Computed values

Crystal & Space group & Case & Theory & Remark & Result \\
\hline
Mg2PI & R3m & - & SevenNet-l3i5+D3(BJ) (machine-learned potential) & without LO-TO splitting & ω_max(Γ) 438 cm⁻¹ \\
ZrSiO & P4/nmm & - & GGA-PBEsol & - & formation energy from the elements -1.92 eV atom⁻¹ \\
baddeleyite-type titanium dioxide & - & biaxially strained by -0.8% in the (001) plane & GGA-PBE & - & E_strained − E_unstrained 1.532 meV per atom; average of the two in-plane principal stresses (tension taken as positive) -3.084 GPa \\
PdNiGeSi & Pmc21 & -2.4% uniaxial strain along [100] & PET-OMat-S (machine-learned potential) & - & E_strained − E_unstrained 1.711 meV per atom; uniaxial stress (tension positive) -1.429 GPa \\